Relaxed structures from a DFT study of Cu on Al's site at the Sb core of the 30° Shockley partial in AlSb (F-43m)

They can include metastable forms and reference structures, such as a clean host or a free molecule. Learned potentials proposed many of the starting structures, and made any amorphous part.

The defect in the dipole's cell (Al287CuSb288, charge -2), relaxed in r2SCAN:
576
Lattice="23.3494 -21.4254 1.0394 22.1577 21.4254 -0.9375 0 0 17.4789" pbc="T T T"
Sb 13.611 10.247 -0.403
Al 16.151 11.128 -0.266
Al 31.294 11.151 -0.328
Sb 18.721 6.673 -0.218
Sb 26.306 6.669 -0.179
Al 21.246 7.556 -0.179
Al 28.821 7.558 -0.237
Sb 21.226 10.233 -0.192
Sb 28.791 10.229 -0.24
Al 23.75 11.121 -0.185
Sb 16.183 13.813 -0.235
Al 18.722 14.698 -0.156
Al 26.274 14.691 -0.177
Al 26.376 3.996 -0.12
Sb 23.755 13.797 -0.145
Sb 18.793 17.375 -0.062
Sb 26.304 17.364 -0.091
Al 23.989 0.431 0.038
Al 21.333 18.283 -0.035
Al 16.502 0.42 0.057
Al 14.152 -3.098 0.311
Al 29.267 -3.116 0.252
Sb 31.912 -7.559 0.42
Sb 34.464 -3.907 0.416
Al 11.687 -6.833 0.501
Al 34.445 -6.612 0.522
Sb 11.725 -4.213 0.505
Sb 9.141 -7.624 0.644
Al 6.652 -3.146 0.773
Al 37.026 -3.063 0.91
Sb 6.686 -0.46 0.949
Al 4.249 0.482 1.054
Sb 44.901 -0.461 1.168
Al 42.403 0.447 1.233
Sb 4.614 3.14 1.321
Sb 37.194 -0.403 1.367
Al 7.195 3.998 1.382
Sb 7.244 6.684 1.495
Al 37.578 4.084 1.616
Sb 37.62 6.745 1.656
Al 9.799 7.543 1.69
Sb 12.432 3.047 1.795
Sb 35.071 3.261 1.809
Al 32.585 7.625 1.805
Sb 32.568 10.283 1.832
Al 12.344 11.169 1.756
Al 14.951 3.98 1.926
Sb 14.904 6.668 1.856
Sb 30.092 6.681 1.939
Sb 17.426 10.24 1.932
Sb 10.435 -0.661 1.963
Al 30.154 4.005 2.004
Sb 22.521 6.668 2.014
Al 17.435 7.557 1.952
Al 25.04 7.555 2.006
Sb 25.012 10.229 1.996
Al 19.958 11.125 1.991
Al 27.53 11.118 1.953
Sb 19.977 13.804 2.032
Sb 27.525 13.788 1.989
Sb 32.74 -0.45 2.119
Sb 20.064 3.109 2.058
Sb 27.649 3.108 2.068
Al 22.583 3.993 2.077
Al 22.506 14.697 2.051
Sb 22.562 17.374 2.144
Al 25.088 18.282 2.119
Sb 25.299 -0.459 2.217
Al 12.85 0.406 2.198
Al 20.228 0.439 2.246
Al 27.808 0.436 2.18
Sb 17.731 -0.452 2.287
Sb 20.402 -18.297 2.395
Al 22.924 -17.392 2.358
Sb 22.995 -14.716 2.441
Al 22.988 -6.687 2.448
Sb 22.926 -4.015 2.373
Al 17.869 -3.12 2.407
Al 25.446 -3.129 2.38
Al 17.973 -13.802 2.505
Al 25.526 -13.827 2.451
Sb 17.977 -11.133 2.532
Sb 25.549 -11.148 2.482
Al 28.083 -10.264 2.529
Al 20.494 -10.246 2.483
Sb 20.469 -7.574 2.464
Sb 28.073 -7.584 2.499
Sb 15.374 -4.036 2.497
Sb 30.564 -4.009 2.479
Al 33.09 -3.074 2.531
Al 15.423 -6.699 2.553
Al 30.606 -6.688 2.58
Al 10.412 -3.255 2.611
Al 35.055 0.722 2.618
Sb 33.166 -11.18 2.688
Al 12.936 -10.276 2.676
Sb 12.921 -7.619 2.709
Sb 35.716 -7.555 2.739
Al 7.879 -6.746 2.843
Sb 7.897 -4.088 2.908
Al 38.265 -6.701 2.979
Al 8.186 0.441 3
Sb 38.325 -4.02 3.07
Al 40.889 -3.143 3.17
Sb 3.074 -0.461 3.247
Al 0.587 0.457 3.307
Sb 41.151 -0.472 3.4
Al 38.655 0.402 3.504
Sb 8.506 3.076 3.561
Sb 38.802 3.104 3.751
Al 11.095 3.892 3.916
Sb 11.075 6.605 3.908
Al 36.366 7.616 3.862
Al 33.866 4.183 4.005
Sb 33.827 6.821 3.997
Al 13.609 7.542 4.018
Sb 13.61 10.243 3.967
Al 31.31 11.146 4.038
Al 28.83 7.57 4.128
Sb 28.797 10.241 4.127
Al 16.148 11.132 4.106
Sb 16.172 13.818 4.139
Sb 16.246 3.103 4.164
Sb 31.423 3.11 4.176
Al 18.777 3.989 4.227
Al 26.379 3.998 4.247
Sb 18.717 6.669 4.154
Sb 26.316 6.672 4.188
Al 21.245 7.555 4.192
Sb 21.228 10.233 4.177
Al 23.753 11.125 4.184
Sb 23.768 13.803 4.223
Al 18.713 14.698 4.219
Al 26.292 14.699 4.191
Al 31.518 0.413 4.328
Sb 23.869 3.107 4.271
Sb 18.772 17.375 4.32
Sb 26.348 17.378 4.273
Al 21.31 18.28 4.342
Sb 21.54 -0.455 4.417
Sb 29.018 -0.459 4.41
Al 16.397 0.434 4.437
Al 24.038 0.436 4.396
Sb 24.167 -18.29 4.539
Sb 13.869 -0.474 4.547
Al 19.147 -17.399 4.597
Al 26.709 -17.39 4.551
Sb 26.785 -14.712 4.641
Al 21.735 -13.823 4.634
Sb 24.258 -7.581 4.642
Sb 19.151 -4.021 4.585
Sb 26.729 -4.024 4.587
Al 21.658 -3.126 4.552
Al 29.253 -3.121 4.629
Sb 19.215 -14.72 4.673
Al 29.329 -13.831 4.707
Sb 21.751 -11.146 4.665
Sb 29.361 -11.144 4.729
Al 16.722 -10.253 4.731
Al 24.277 -10.257 4.663
Sb 16.699 -7.589 4.72
Al 19.209 -6.69 4.654
Al 26.787 -6.698 4.67
Al 14.103 -3.137 4.671
Sb 14.214 -11.156 4.828
Al 31.903 -10.253 4.847
Sb 31.916 -7.556 4.79
Sb 34.483 -3.905 4.78
Al 11.631 -6.683 4.879
Al 34.451 -6.612 4.888
Sb 11.591 -3.993 4.891
Sb 9.134 -7.614 5.014
Al 6.72 -3.152 5.136
Sb 6.981 -0.47 5.247
Al 35.114 0.721 5.233
Al 37.066 -3.097 5.259
Al 4.456 0.451 5.38
Sb 44.818 -0.462 5.568
Al 42.323 0.45 5.642
Sb 37.429 -0.47 5.716
Sb 4.645 3.126 5.68
Al 7.211 3.993 5.743
Sb 7.253 6.68 5.853
Al 37.605 4.086 5.956
Sb 37.628 6.746 6.026
Sb 35.114 3.237 6.134
Al 9.805 7.537 6.059
Al 12.344 11.17 6.127
Sb 12.397 3.041 6.211
Sb 14.895 6.655 6.237
Al 32.578 7.634 6.209
Sb 32.566 10.291 6.217
Al 14.944 3.965 6.324
Al 30.144 4.011 6.341
Sb 30.087 6.686 6.308
Al 17.432 7.549 6.325
Sb 17.424 10.233 6.299
Al 27.53 11.113 6.324
Sb 20.076 3.111 6.431
Sb 27.641 3.109 6.438
Al 22.594 3.995 6.447
Sb 22.525 6.669 6.382
Al 25.044 7.555 6.372
Sb 25.012 10.228 6.365
Al 19.958 11.12 6.359
Sb 19.982 13.799 6.396
Sb 27.52 13.783 6.365
Al 22.511 14.696 6.415
Sb 32.959 -0.389 6.472
Sb 22.573 17.374 6.502
Al 25.099 18.287 6.474
Sb 17.759 -0.458 6.59
Sb 25.272 -0.463 6.611
Al 20.255 0.44 6.574
Al 27.769 0.436 6.582
Al 22.911 -17.391 6.734
Sb 20.385 -18.296 6.771
Sb 22.989 -14.713 6.813
Al 25.519 -13.818 6.824
Sb 20.47 -7.577 6.843
Al 22.988 -6.691 6.823
Sb 15.379 -4.039 6.841
Sb 22.926 -4.018 6.752
Sb 30.588 -3.985 6.843
Al 17.878 -3.127 6.758
Al 25.444 -3.132 6.755
Al 12.678 0.418 6.795
Al 17.981 -13.803 6.874
Sb 17.981 -11.136 6.908
Sb 25.549 -11.14 6.852
Al 28.085 -10.255 6.902
Al 20.496 -10.248 6.857
Sb 28.082 -7.573 6.869
Al 15.43 -6.707 6.906
Al 30.617 -6.669 6.947
Al 33.121 -3.039 6.888
Al 12.937 -10.283 7.013
Sb 12.925 -7.626 7.008
Sb 33.168 -11.185 7.054
Sb 35.711 -7.554 7.112
Al 7.874 -6.76 7.224
Al 10.386 -3.275 7.199
Sb 7.871 -4.101 7.316
Al 38.258 -6.697 7.36
Sb 38.305 -4.014 7.468
Sb 3.131 -0.453 7.536
Al 40.866 -3.133 7.554
Al 0.634 0.457 7.62
Al 8.013 0.48 7.565
Sb 10.382 -0.661 7.822
Sb 41.055 -0.456 7.823
Al 38.551 0.477 7.965
Sb 8.472 3.111 7.958
Sb 38.785 3.151 8.136
Al 36.362 7.623 8.229
Al 11.078 3.909 8.34
Al 33.865 4.061 8.348
Sb 11.066 6.617 8.287
Sb 13.611 10.246 8.336
Sb 33.852 6.732 8.355
Al 13.605 7.546 8.398
Al 31.296 11.148 8.412
Sb 16.27 3.107 8.544
Sb 31.389 3.137 8.534
Sb 18.725 6.679 8.526
Al 28.822 7.558 8.502
Sb 21.228 10.236 8.548
Sb 28.791 10.229 8.5
Al 16.152 11.127 8.475
Sb 16.183 13.811 8.504
Al 31.605 0.474 8.616
Sb 23.866 3.105 8.646
Al 18.79 4.002 8.598
Al 26.378 3.997 8.62
Sb 26.307 6.67 8.56
Al 21.252 7.559 8.562
Al 23.753 11.123 8.555
Sb 23.758 13.799 8.595
Al 18.722 14.697 8.583
Al 26.278 14.692 8.563
Sb 26.307 17.367 8.647
Sb 29.097 -0.449 8.746
Sb 18.793 17.375 8.677
Al 21.333 18.282 8.704
Sb 21.488 -0.453 8.798
Al 16.572 0.446 8.788
Al 23.996 0.432 8.778
Sb 24.179 -18.29 8.899
Al 26.721 -17.393 8.91
Al 21.642 -3.124 8.922
Sb 14.115 -0.485 8.873
Al 19.146 -17.393 8.977
Sb 19.214 -14.715 9.048
Sb 26.789 -14.714 9.001
Al 21.734 -13.821 9.008
Sb 21.756 -11.144 9.038
Al 24.28 -10.254 9.036
Sb 24.266 -7.578 9.013
Al 19.195 -6.686 9.024
Al 26.794 -6.691 9.039
Sb 19.132 -4.015 8.958
Sb 26.741 -4.015 8.957
Al 14.152 -3.163 9.044
Al 29.268 -3.116 8.993
Al 29.336 -13.842 9.074
Sb 29.363 -11.152 9.096
Al 16.71 -10.252 9.1
Sb 16.682 -7.585 9.093
Sb 14.191 -11.134 9.201
Al 31.902 -10.255 9.213
Sb 31.911 -7.558 9.158
Al 11.692 -6.855 9.246
Sb 34.464 -3.906 9.154
Al 34.444 -6.612 9.261
Sb 11.716 -4.229 9.26
Sb 9.14 -7.625 9.386
Al 6.657 -3.145 9.52
Al 37.025 -3.063 9.649
Sb 6.714 -0.455 9.688
Al 4.264 0.482 9.791
Sb 44.901 -0.462 9.908
Al 42.402 0.447 9.973
Sb 37.193 -0.403 10.107
Sb 4.619 3.142 10.061
Al 7.198 4 10.15
Sb 7.245 6.686 10.235
Al 37.578 4.084 10.356
Sb 37.619 6.745 10.397
Al 9.799 7.55 10.44
Sb 35.07 3.261 10.549
Al 32.585 7.626 10.545
Al 12.345 11.172 10.497
Sb 12.434 3.054 10.581
Sb 14.906 6.673 10.606
Sb 32.569 10.284 10.573
Sb 10.47 -0.659 10.749
Al 14.957 3.986 10.7
Al 30.155 4.006 10.744
Sb 30.093 6.682 10.679
Al 17.438 7.56 10.698
Al 25.042 7.556 10.746
Sb 17.428 10.242 10.673
Sb 25.013 10.23 10.736
Al 19.96 11.127 10.731
Al 27.531 11.119 10.693
Sb 27.526 13.789 10.73
Sb 20.068 3.112 10.808
Sb 27.649 3.109 10.809
Al 22.587 3.995 10.819
Sb 22.522 6.67 10.755
Sb 19.979 13.805 10.771
Al 22.507 14.698 10.79
Sb 32.74 -0.45 10.859
Al 27.808 0.436 10.92
Sb 22.564 17.375 10.883
Al 25.09 18.283 10.861
Sb 25.299 -0.459 10.96
Sb 17.726 -0.447 11.039
Al 12.884 0.422 11.048
Al 20.225 0.441 10.981
Sb 20.402 -18.297 11.135
Al 22.924 -17.392 11.099
Sb 22.926 -4.014 11.116
Al 17.868 -3.118 11.141
Al 25.446 -3.129 11.12
Sb 22.995 -14.716 11.182
Al 17.974 -13.802 11.246
Al 25.526 -13.827 11.193
Sb 25.549 -11.148 11.223
Al 20.494 -10.245 11.224
Sb 20.469 -7.574 11.207
Sb 28.073 -7.584 11.24
Al 22.988 -6.687 11.189
Sb 15.374 -4.032 11.247
Sb 30.564 -4.009 11.219
Sb 17.977 -11.133 11.274
Al 28.084 -10.264 11.271
Al 15.423 -6.697 11.288
Al 30.606 -6.687 11.32
Al 33.09 -3.074 11.271
Sb 33.165 -11.175 11.422
Al 12.936 -10.274 11.418
Al 10.419 -3.269 11.386
Al 35.054 0.722 11.358
Sb 12.921 -7.615 11.46
Sb 35.716 -7.553 11.477
Al 7.881 -6.746 11.588
Al 38.266 -6.7 11.718
Sb 7.898 -4.086 11.652
Sb 38.325 -4.02 11.809
Al 8.191 0.458 11.761
Al 40.889 -3.142 11.909
Sb 3.085 -0.461 11.982
Al 0.594 0.456 12.042
Sb 41.15 -0.472 12.138
Al 38.654 0.402 12.243
Sb 8.533 3.088 12.309
Sb 38.802 3.104 12.49
Sb 11.075 6.619 12.643
Al 36.366 7.618 12.602
Al 11.135 3.907 12.749
Al 33.866 4.183 12.745
Sb 33.827 6.822 12.737
Sb 13.612 10.251 12.706
Al 13.606 7.551 12.769
Al 16.15 11.136 12.847
Al 31.31 11.152 12.779
Sb 16.239 3.099 12.925
Sb 31.424 3.11 12.916
Sb 18.718 6.67 12.898
Sb 26.316 6.673 12.928
Al 21.244 7.556 12.933
Al 28.83 7.572 12.868
Sb 21.229 10.234 12.917
Sb 28.799 10.243 12.868
Al 23.753 11.126 12.925
Sb 16.174 13.822 12.878
Al 26.291 14.7 12.933
Sb 23.869 3.108 13.013
Al 18.762 3.989 12.972
Al 26.378 3.998 12.987
Sb 23.768 13.803 12.962
Al 18.714 14.7 12.959
Sb 26.349 17.378 13.013
Al 24.029 0.436 13.135
Al 31.517 0.413 13.069
Sb 18.774 17.377 13.059
Al 21.312 18.281 13.081
Sb 21.528 -0.453 13.158
Sb 29.018 -0.459 13.151
Al 16.332 0.416 13.176
Sb 24.169 -18.29 13.277
Al 19.147 -17.398 13.337
Al 26.711 -17.391 13.295
Sb 19.141 -4.013 13.328
Sb 26.728 -4.023 13.328
Al 21.649 -3.123 13.291
Sb 19.215 -14.719 13.414
Sb 26.787 -14.713 13.381
Al 21.734 -13.822 13.374
Sb 21.751 -11.145 13.406
Al 24.277 -10.256 13.404
Sb 24.258 -7.58 13.383
Al 19.203 -6.682 13.392
Al 26.787 -6.698 13.41
Al 14.101 -3.055 13.401
Al 29.253 -3.122 13.369
Sb 13.819 -0.414 13.408
Al 29.333 -13.834 13.453
Sb 29.363 -11.146 13.469
Al 16.72 -10.245 13.47
Sb 16.694 -7.58 13.461
Sb 31.917 -7.556 13.528
Sb 34.483 -3.904 13.519
Sb 14.214 -11.154 13.57
Al 31.904 -10.253 13.586
Al 11.63 -6.655 13.626
Al 34.452 -6.612 13.628
Sb 11.601 -3.968 13.664
Sb 9.138 -7.609 13.757
Al 6.722 -3.15 13.887
Al 37.067 -3.097 13.998
Sb 6.986 -0.471 13.997
Al 35.114 0.721 13.974
Al 4.465 0.45 14.119
Sb 44.821 -0.461 14.302
Al 42.325 0.45 14.379
Sb 4.648 3.125 14.419
Sb 37.429 -0.47 14.455
Al 7.218 3.98 14.494
Sb 7.26 6.673 14.593
Al 37.605 4.086 14.695
Sb 37.628 6.747 14.765
Al 9.81 7.543 14.799
Sb 12.387 2.913 14.935
Sb 35.115 3.238 14.873
Al 32.578 7.637 14.948
Al 12.345 11.173 14.866
Sb 14.896 6.652 14.973
Sb 30.086 6.687 15.048
Sb 17.426 10.237 15.039
Sb 32.566 10.293 14.956
Al 14.852 3.952 15.052
Al 30.143 4.011 15.081
Sb 22.522 6.668 15.122
Al 17.423 7.553 15.065
Al 25.041 7.553 15.112
Sb 25.01 10.226 15.105
Al 19.958 11.123 15.099
Al 27.527 11.112 15.064
Sb 19.983 13.802 15.136
Sb 27.517 13.78 15.106
Sb 32.959 -0.389 15.211
Sb 20.069 3.11 15.171
Sb 27.641 3.109 15.178
Al 22.585 3.993 15.187
Al 22.511 14.698 15.155
Sb 22.572 17.375 15.241
Al 25.099 18.287 15.214
Sb 25.267 -0.462 15.35
Sb 17.733 -0.447 15.332
Al 20.229 0.437 15.315
Al 27.765 0.436 15.321
Sb 20.385 -18.296 15.509
Al 22.912 -17.391 15.472
Sb 22.92 -4.016 15.491
Al 17.854 -3.113 15.497
Al 25.439 -3.132 15.494
Cu 12.635 0.41 15.545
Sb 22.99 -14.714 15.552
Al 17.979 -13.798 15.613
Al 25.521 -13.819 15.563
Sb 17.978 -11.13 15.648
Sb 25.55 -11.14 15.591
Al 28.086 -10.255 15.642
Al 20.494 -10.243 15.597
Sb 20.465 -7.572 15.582
Sb 28.083 -7.573 15.609
Al 15.422 -6.68 15.643
Al 22.984 -6.688 15.562
Sb 15.357 -4.018 15.576
Sb 30.589 -3.987 15.583
Al 33.121 -3.04 15.628
Sb 12.924 -7.618 15.748
Al 30.618 -6.671 15.687
Sb 33.168 -11.18 15.793
Al 12.935 -10.274 15.752
Sb 35.712 -7.552 15.851
Al 7.869 -6.754 15.964
Al 10.369 -3.186 15.963
Al 38.259 -6.696 16.1
Sb 7.878 -4.103 16.059
Sb 38.307 -4.013 16.207
Al 40.868 -3.133 16.293
Sb 3.128 -0.453 16.271
Al 8.054 0.429 16.329
Al 0.633 0.457 16.356
Sb 10.467 -0.578 16.502
Sb 41.057 -0.455 16.561
Al 38.553 0.477 16.703
Sb 8.474 3.086 16.697
Sb 38.785 3.151 16.875
Al 11.093 3.898 16.992
Sb 11.064 6.614 17.023
Al 36.362 7.624 16.968
Al 33.865 4.062 17.088
Sb 33.852 6.733 17.094
Al 13.598 7.546 17.123
Sb 16.248 3.091 17.254
Sb 31.389 3.137 17.273
Al 18.76 3.993 17.33
Al 31.604 0.474 17.355
Sb 23.864 3.104 17.384
Sb 14.053 -0.467 17.507
Sb 21.481 -0.452 17.535
Sb 29.096 -0.449 17.484
Sb 24.178 -18.291 17.637
Al 26.721 -17.395 17.647
Al 19.147 -17.392 17.715
Sb 26.791 -14.715 17.739
Al 21.734 -13.82 17.746
Sb 19.123 -4.01 17.693
Sb 26.74 -4.015 17.694
Al 21.634 -3.122 17.662
Sb 19.214 -14.714 17.786
Al 29.339 -13.844 17.809
Sb 29.364 -11.154 17.835
Sb 21.755 -11.144 17.775
Al 24.28 -10.254 17.774
Al 16.707 -10.244 17.839
Sb 16.676 -7.575 17.828
Sb 24.265 -7.578 17.751
Al 19.189 -6.68 17.764
Al 26.793 -6.691 17.778
Sb 14.19 -11.133 17.937
Al 31.903 -10.257 17.954
